First-principles data

Compound & System & Method & Result \\
\hline
intermediate in the gas-phase exchange of ligands between WOF4 and TiCl4 to give WOClF3 and TiCl3F & total spin 0, having both the existing and the new bonds & ωB97X-D3(BJ) & length of the W–F bond that is cleaved in the reaction 1.94 angstrom; W–F Mayer BO (bond cleaved in the reaction) 0.65; length of the Ti–Cl bond that is cleaved in the reaction 2.30 angstrom; Ti–Cl Mayer BO (bond cleaved in the reaction) 0.84; W–Cl distance (bond formed in the reaction) 2.72 angstrom; MBO of the W–Cl bond that forms in the reaction 0.29 \\
gas-phase protonolysis TS for WO(OH)2F2 + H2O → WO(OH)3F + HF & via the spin-singlet route & ωB97X-D3(BJ) & r(W–F) for the bond being broken 2.34 angstrom; Mayer bond order of the breaking W–F bond 0.29; r(H–O) for the bond being broken 1.24 angstrom; Mayer bond order of the breaking H–O bond 0.46; r(W–O) for the bond being formed 2.08 angstrom; Mayer's bond order for the nascent tungsten-oxygen bond 0.68 \\
gas-phase adduct of W(NH2)3F3 with NH3 preceding protonolysis to W(NH2)4F2 and HF & spin multiplicity 1 & ωB97X-D3(BJ) & length of the W–F bond that is cleaved in the reaction 1.95 angstrom; W–F Mayer BO (bond cleaved in the reaction) 0.82; length of the H–N bond that is cleaved in the reaction 1.01 angstrom; H–N Mayer BO (bond cleaved in the reaction) 0.96; W–N distance (bond formed in the reaction) 2.32 angstrom; MBO of the W–N bond that forms in the reaction 0.45 \\
RC for the gas-phase protolysis WOF4 + (CH3)2NNH2 → WO(CH3N(CH3)NH)F3 + HF & spin multiplicity 1 & ωB97X-D3(BJ) & length of the W–F bond that is cleaved in the reaction 1.87 angstrom; W–F Mayer BO (bond cleaved in the reaction) 0.94; length of the H–N bond that is cleaved in the reaction 1.01 angstrom; H–N Mayer BO (bond cleaved in the reaction) 0.98; W–N distance (bond formed in the reaction) 2.48 angstrom; MBO of the W–N bond that forms in the reaction 0.28 \\